Computed values

Ca-Rh compound Ca8Rh [Fm-3m] by HISS -> Voigt–Reuss–Hill shear modulus 8.82 GPa, VRH-averaged elastic modulus E 22.75 GPa, elastic tensor component C11 24.26 GPa, elastic tensor component C12 14.96 GPa, elastic tensor component C44 13.51 GPa, Hill-averaged Poisson ratio 0.290
Re-Ru compound Re3Ru [Imm2], -3.6% uniaxial strain along [001], other dimensions held by r2SCAN meta-GGA -> mean nearest-neighbour distance 2.670 Å, shortest Re nearest-neighbour distance 2.667 Å, distance from Re to its farthest first-shell neighbor 2.739 Å
U-Rh-Al compound URhAl [P-62m], +1.5% uniaxial strain along [0001] by DFT (PBEsol) -> density of electronic states g(E) within roughly 0.2 eV on either side of the Fermi level 1.668 states/eV per atom, degree of spin polarisation around EF 49.99 %, largest local spin magnetic moment μ_spin 1.580 μ_B, E(ε) − E(0) 1.427 meV/atom, axial stress under uniaxial loading (tensile positive) 1.795 GPa [experiment: unstrained URhAl (ZrNiAl type, P-62m): ordered moment = 0.94 μB (for U, polarized neutron diffraction)]
Na2BePbP2 [P3m1] by N12 (remark: without LO-TO splitting) -> maximum zone-center phonon frequency (no LO-TO splitting) 590 cm^-1
aluminum gallium nitride (Al5Ga3N8) [C222] by mBJ (remark: doubtful) -> hole effective mass (harmonic mean over directions) 0.645 m_0
Cu2HgPbS2Se2 [Fmm2] by PBEsol+D3(BJ) (remark: doubtful: it includes the strain energy of another functional's geometry) -> E_f -0.2 eV atom⁻¹
gold indium antimonide (Au4In3Sb3) [P3m1], +1% biaxial strain in the (0001) plane by DFT (PBEsol) -> V/N 24 A^3/atom
potassium sodium manganese hydride (KNaMnH6) [P42/mmc] by DFT (PBEsol) -> E_f -0.1 eV atom⁻¹